DFT results

We ran WC on CrB-type vanadium monoboride (under biaxial strain of +1.5% in the (001) plane, other dimensions fixed) and found that its electronic density of states near the Fermi level (within about 0.2 eV) is 0.321 states/eV per atom and its average Fermi velocity is 3.781 10⁵ m/s.

We ran PBEsol on the cobalt zinc telluride CoZnTe2 (R3m) (-1.5% uniaxial deformation along [1-100]) and found that its electronic density of states near the Fermi level (within about 0.2 eV) is 0.696 states/eV per atom, its average Fermi velocity is 3.524 10⁵ m/s, its spin polarization P close to the Fermi level is -11.98 %, its largest on-site spin moment is 1.237 μB, its strain energy per atom is 0.937 meV/atom and its longitudinal stress in uniaxial tension (+) or compression (−) is -0.725 GPa.

When AgBPb (P63/mmc) is calculated with rev-vdW-DF2, the electronic density of states near the Fermi level (within about 0.2 eV) is 0.200 states/eV per atom.

We ran r2SCAN on the tantalum nickel silicide TaNiSi2 (I4/mmm) and found that its electronic density of states near the Fermi level (within about 0.2 eV) is 0.693 states/eV per atom and its average Fermi velocity is 3.261 10⁵ m/s.

We ran PBEsol on the lead zirconium niobium oxide Pb2ZrNbO6 (P4/mmm) (Pmmm prior to relaxation) and found that its electronic density of states near the Fermi level (within about 0.2 eV) is 0.357 states/eV per atom and its relative energy vs. the P4/mmm polymorph is 0.00 meV/atom.

When a sheet of HfZrSn2Se8 (+1.5% biaxial strain in its plane) is calculated with PBEsol (remark: doubtful), the electronic density of states near the Fermi level (within about 0.2 eV) is 0.192 states/eV per atom.

When purple plague (AuAl2) (Fm-3m) (at p = 8 GPa) is calculated with MS2, the electronic density of states near the Fermi level (within about 0.2 eV) is 0.287 states/eV per atom and the average Fermi velocity is 11.21 10⁵ m/s.

We ran PBEsol on the tantalum chromium carbide Ta4CrC5 (R-3m) (remark: doubtful) and found that its electronic density of states near the Fermi level (within about 0.2 eV) is 0.361 states/eV per atom.